compound & symmetry & system & functional & result \\
\hline
AgMgZnAlTe4 & I-4 & neutral Te vacancy, Te-rich & r2SCAN & defect formation energy 2.93 eV \\
TiGeBi & P4/nmm & - & r2SCAN & density 9.09 g/cm³; energy above competing phases 173 meV/atom; cohesive energy 3.88 eV/atom; states at Fermi level 0.48 per eV per atom \\
Nb3GaSi5 & C2 & - & r2SCAN & net moment 0.00 μB/atom \\
Pt2Ta2C & P-3m1 & - & r2SCAN & shear modulus 41 GPa; Young's modulus 116 GPa \\
Zn3Ir4V & Pmmn & (001)-oriented surface & r2SCAN & surface energy 1.90 J/m2 \\
SnAl2CuSiAs5 & P1 & neutral Cu vacancy & r2SCAN & change of the net moment by a vacancy 0.00 μB \\
Be31CaTe32 & P-43m & - & r2SCAN & density 4.91 g/cm³; energy above competing phases 36 meV/atom; cohesive energy 3.48 eV/atom \\
PbCa3O & P63/mmc & H at an interstitial site & the study of a defect (r²SCAN, against HSE06's band edges) & defect's formation energy in mid-gap, under the growth that favours it 0.45 eV \\